optB88-vdW//rev-vdW-DF2 gives cyclo[C(CHC)CHCCHCHCH]_ads → cyclo[C(CHC)CCCHCHCH]_ads + H_ads at the ruthenium (0001) surface (remark: the same calculation in rev-vdW-DF2 missed its lab check) an activation energy (Ea) relative to the adsorbed reactant state of 0.78 eV. RPBE//rev-vdW-DF2 predicts that the reaction CH3OH* → CH3* + OH* on Mo(110) precovered with 7.1 F per nm² (1.12 nm² cell) (remark: the barrier may be too high, as the path starts above the reactants' lowest state; the layer rearranges into a higher form than its reference, and a lower one may exist) has an activation energy (Ea) relative to the adsorbed reactant state of 1.34 eV, a transition-state energy referenced to the vapour-phase reactant of 1.22 eV and a change in transition-state energy from the clean surface, with both energies relative to the gas of 0.25 eV. optB88-vdW//rev-vdW-DF2 gives the reaction Ir(MeCp)(chd)* → Ir(chd)* + (MeCp)* on Ir(111) precovered with 1.2 (MeCp) per nm² (1.61 nm² cell, chd: 1,3-cyclohexadiene) (remark: the same calculation in rev-vdW-DF2 missed its lab check on clean surfaces' barriers; the path may rise further; only an estimate, as no saddle converged) an activation energy (Ea) relative to the adsorbed reactant state of 1.16 eV. optB88-vdW//rev-vdW-DF2 predicts that SiBr2* decomposition to SiBr* + Br* on the Si termination of C49-TiSi2(021) in the a < c < b cell setting (remark: the same calculation in rev-vdW-DF2 missed its lab check; the surface itself rearranges) has an activation energy (Ea) relative to the adsorbed reactant state of 0.21 eV and a transition-state energy referenced to the vapour-phase reactant of -1.92 eV. RPBE//rev-vdW-DF2 gives the loss of one F atom from adsorbed Al(CH3)3F to the Rh(111) surface, leaving Al(CH3)3* and F* (remark: a bond is so stretched that an adsorbate may be little more than its pieces; a pose with a barely broken bond is lower; only an estimate, as no saddle converged) an activation energy (Ea) relative to the adsorbed reactant state of 0.76 eV. rev-vdW-DF2 gives the reaction SiH2SiH2* → 2 SiH2* on Si-terminated tetragonal MoSi2(112) (remark: this method missed its lab check) an activation energy (Ea) relative to the adsorbed reactant state of 0.91 eV. rev-vdW-DF2 gives the reaction Zn(dmap)* → Zn* + dmap* on Cu(111) (dmap: 1-dimethylamino-2-propoxide) (remark: this method missed its lab check) an activation energy (Ea) relative to the adsorbed reactant state of 0.73 eV.